| crystal | system | method | remark | momentum-transfer cross section at 100 eV [Å²] | momentum-transfer cross section at 300 eV [Å²] | momentum-transfer cross section at 1000 eV [Å²] |
|---|---|---|---|---|---|---|
| two-atom system of uncharged Zr and Re in free space | CM-frame energies, classical scattering off the repulsive wall of the lowest electronic state found | scalar-relativistic MP2 | not checked against measurements; far from CCSD(T), as second order isn't enough | 4.70 | 3.21 | 1.90 |